DFT results

[transition-state theory on RPBE with r2SCAN+rVV10's prefactor] single Pt adatom at a close-packed step on the Cu(100) surface (remark: the same calculation in r2SCAN+rVV10 missed its lab check on barriers): adatom jump rate per path on the terrace at 25 °C = 0.00094 s⁻¹, adatom jump rate per path on the terrace at 100 °C = 1.2 s⁻¹, adatom jump rate per path on the terrace at 250 °C = 4100 s⁻¹, adatom jump rate per path on the terrace at 400 °C = 370000 s⁻¹
[transition-state theory on r2SCAN+rVV10 with PBEsol's prefactor] single Rh adatom at an Ti-substituted B-type step of Rh(111), with every second edge atom replaced by Ti (remark: this method missed its lab check on barriers; the adatom is metastable, as it's lower once it enters or rearranges the surface; the slab's magnetism may be an artefact; the added element's arrangement is assumed): adatom jump rate per path on the terrace at 25 °C = 2e+09 s⁻¹, adatom jump rate per path on the terrace at 100 °C = 8.3e+09 s⁻¹, adatom jump rate per path on the terrace at 250 °C = 4.1e+10 s⁻¹, adatom jump rate per path on the terrace at 400 °C = 1e+11 s⁻¹
[transition-state theory on RPBE with PBEsol's prefactor] isolated Cu(ads) at step B (triangular microfacet) of Ru(0001) (remark: the same calculation in r2SCAN+rVV10 missed its lab check on barriers): adatom jump rate per path on the terrace at 25 °C = 3.3e+10 s⁻¹, adatom jump rate per path on the terrace at 100 °C = 7.6e+10 s⁻¹
[transition-state theory on r2SCAN+rVV10 with PBEsol's prefactor] single Ir adatom at an Ni-substituted A-type step of Ir(111), with every second edge atom replaced by Ni (remark: this method missed its lab check on barriers; the adatom is metastable, as it's lower once it enters or rearranges the surface; the slab's magnetism may be an artefact; the added element's arrangement is assumed): adatom jump rate per path on the terrace at 25 °C = 33000 s⁻¹, adatom jump rate per path on the terrace at 100 °C = 1.3e+06 s⁻¹, adatom jump rate per path on the terrace at 250 °C = 8.9e+07 s⁻¹, adatom jump rate per path on the terrace at 400 °C = 9.2e+08 s⁻¹